{"compound": "SnGe4S2Te3", "space_group": "Cm", "system": "V_Te^0 defect (site 3 of 3), 30-atom supercell, elemental reference states", "method": "MS0", "remark": "doubtful: it includes the strain energy of another functional's geometry", "formation enthalpy [eV]": 2.0}
{"compound": "In2Sb4Te9", "space_group": "Cm", "method": "r2SCAN+D3(BJ)", "formation energy per atom [eV/atom]": -0.2}
{"compound": "Ru2PtGa3", "system": "(010) film, about 13 Å thick ({110} on the underlying cubic axes), with Fe for the outermost Ru", "method": "DFT (LDA)", "net spin moment [Bohr magnetons per atom]": 0.3}
{"compound": "Mg3Cd2ZnTe6", "space_group": "P-4m2", "method": "LC-ωPBE", "calculated maximum bandgap in the neighbourhood of the Fermi energy [eV]": 6.926, "calculated ε(lowest unoccupied) − ε(highest occupied) [eV]": 6.926}
{"compound": "Ca3MgPd8", "space_group": "R3m", "system": "Hf_Ca defect (next to 3 Ca, 1 Mg and 12 Pd), 1 in every 12 substituted", "method": "MACE-MPA-0 (machine-learned potential)", "ΔE_sub [eV]": 0.6}
{"compound": "Nb3S4", "space_group": "P63/m", "system": "B substituting for S (6-fold site), 1 in 16", "method": "DFT-r2SCAN", "ΔE_sub [eV]": 2.4}
{"compound": "BaAg2Ge2", "space_group": "Fmmm", "method": "DFT-r2SCAN", "K0 [GPa]": 64}
{"compound": "HfPt3Se5Te3", "space_group": "P3m1", "system": "As substituting for Se (site 4 of 5), 1 in 15", "method": "r2SCAN+D3(BJ)", "electronic density of states near the Fermi level (within about 0.4 eV) [states/eV per atom]": 0.250}
{"compound": "CeRu2P2", "space_group": "I4/mmm", "system": "S_P defect, 1 in every 10 substituted", "method": "DFT-r2SCAN", "electronic density of states near the Fermi level (within about 0.4 eV) [states/eV per atom]": 1.404}
{"compound": "CrAlSe3", "space_group": "P2_1/m", "method": "TASK", "net spin moment [Bohr magnetons per atom]": 0.6}
{"compound": "SnGa2O4", "space_group": "Ama2", "method": "DFT-r2SCAN", "cell parameter a [angstrom]": 8.458, "lattice constant b [angstrom]": 9.566, "unit-cell edge length c [angstrom]": 5.160}
{"compound": "Sc4HfN4(10-11)", "space_group": "R-3m", "system": "11.0 Å thick", "method": "DFT-HSE06", "work function [eV]": 3.4}
{"compound": "HfPt9Sn2", "space_group": "P4/mmm", "method": "DFT-r2SCAN", "electronic density of states near the Fermi level (within about 0.4 eV) [states/eV per atom]": 0.295}
{"compound": "CdHg2SeTe2", "space_group": "I-4m2", "system": "Cl substituting for Te, 1 in 10", "method": "DFT-PBEsol", "calculated ε(lowest unoccupied) − ε(highest occupied) [eV]": 0.000}
{"compound": "MnPdO4", "space_group": "C2/m", "system": "V_O^0 defect (next to 2 Mn and 1 Pd), 36-site supercell", "method": "DFT-HSE06", "remark": "not the ground state", "calculated maximum bandgap in the neighbourhood of the Fermi energy [eV]": 1.190, "calculated ε(lowest unoccupied) − ε(highest occupied) [eV]": 1.190, "net spin magnetization integrated over the cell [μ_B]": 18, "max. atomic spin moment ms [μ_B]": 2.975}
{"compound": "La6InPbGe", "space_group": "P-6", "method": "PET-OMAD-S (machine-learned potential)", "formation energy per atom [eV/atom]": -0.5}
{"compound": "LaMn2Rh3", "space_group": "P6/mmm", "system": "neutral Mn vacancy, 36-atom cell", "method": "DFT-r2SCAN", "mean outward NN displacement Δr around the defect [angstrom]": -0.055, "largest host-atom relaxation distance [angstrom]": 0.191}
{"compound": "V2Pd5", "space_group": "C2/c", "system": "(100) surface, 12.1 Å film", "method": "HISS", "calculated electronic band gap [eV]": 0.0}
{"compound": "Sc2CrIr5B2", "space_group": "P4/mbm", "method": "AM05", "electronic density of states near the Fermi level (within about 0.4 eV) [states/eV per atom]": 0.524, "degree of spin polarisation around EF [%]": 65.27, "max. atomic spin moment ms [μ_B]": 2.478}
{"compound": "TaNb3As2P2", "space_group": "Cm", "method": "DFT-r2SCAN", "electronic density of states near the Fermi level (within about 0.4 eV) [states/eV per atom]": 0.217, "ΔE_mix vs. Cm Nb2AsP and Cm Ta2AsP [meV per atom]": -2.854}
{"compound": "Sr2Mn3As2O2", "space_group": "I4/mmm", "system": "(100) surface, 5.8 Å film", "method": "DFT-HSE06", "remark": "doubtful", "work function [eV]": 3.0}
{"compound": "La6RhCo2", "space_group": "P-31m", "method": "DFT-PBEsol", "remark": "without LO-TO splitting", "highest Γ-point phonon frequency [cm⁻¹]": 152}
{"compound": "Sc3As2S", "space_group": "P-3m1", "method": "WC", "electronic density of states near the Fermi level (within about 0.2 eV) [states/eV per atom]": 0.312}
{"compound": "HfTiC2", "space_group": "R3m", "method": "DFT-r2SCAN", "electronic density of states near the Fermi level (within about 0.4 eV) [states/eV per atom]": 0.139}